crystal & space group & case & theory & remark & relaxation energy (charge +2, from the geometry of charge +1) [eV] & Huang Rhys factor (charge +2, from the geometry of charge +1) & effective phonon energy (charge +2, along the +2/+1 configuration coordinate) [meV] & relaxation energy (charge +1, from the geometry of charge +2) [eV] & Huang Rhys factor (charge +1, from the geometry of charge +2) & effective phonon energy (charge +1, along the +2/+1 configuration coordinate) [meV] \\
\hline
wurtzite aluminum nitride & P6_3mc & Cr_Al, M_tot = 1 μ_B at q = +2, M_tot = 2 μ_B at q = +1 & HISS & such values missed their lab check & 0.80 & 8.8 & 85 & 0.84 & 9.4 & 84 \\
3C-silicon carbide & F-43m & V_C, M_tot = 0 μ_B at q = +2, M_tot = 1 μ_B at q = +1 & HISS & such values missed their lab check & 0.70 & 15 & 43 & 0.53 & 12 & 40 \\